Cu9Hg2Ge [#123]
functional: MACE-MPA-0 (machine-learned potential)
ΔH_f: 0.09 eV per atom

MgAg4As2 [R-3m]
functional: hybrid DFT (HSE06)
remark: doubtful: it includes the strain energy of another functional's geometry
ΔH_f: -0.10 eV per atom

ZrTa2WC4 [#12]
functional: r2SCAN+D3(BJ)+SOC
ΔH_f: -0.61 eV per atom

FeCo2Ni [#10]
functional: DFT (LDA)
ΔH_f: 0.00 eV per atom

Zn3Al3Si2TaO14 [#150]
functional: SCAN
remark: doubtful: it includes the strain energy of another functional's geometry
ΔH_f: -2.70 eV per atom

CsTaCl3 [#194]
functional: PET-OMat-S (machine-learned potential)
ΔH_f: -1.38 eV per atom

Sc3RuCoAl3Ga [Pm], Pm order with 33% unlike pairs
functional: DFT (r2SCAN)
ΔH_f: -0.56 eV per atom

TaCo4Al3 [#123]
functional: hybrid DFT (HSE06)
ΔH_f: -0.32 eV per atom